Simulation summary

With HSE06, we obtain for an O vacancy with added F near the interface of amorphous HfO2 on amorphous InGaZnO4 (2.4 Å into the amorphous InGaZnO4 from interface 1) (remark: one site in one model; includes a wider rearrangement of the stack; a lower structure may be missing; not checked against measurements) a binding energy of F relative to interstitial F at 5.0 Å into the amorphous InGaZnO$_4$, positive for bound, E$_F$ at the a-InGaZnO$_4$ VBM of 1.19 eV, a binding energy of F relative to interstitial F at 5.0 Å into the amorphous InGaZnO$_4$, positive for bound, E$_F$ at the a-InGaZnO$_4$ midgap of 1.19 eV and a binding energy versus interstitial F 5.0 Å into amorphous InGaZnO$_4$, positive if bound, n-type limit with E$_F$ at the a-InGaZnO$_4$ CBM of 1.19 eV.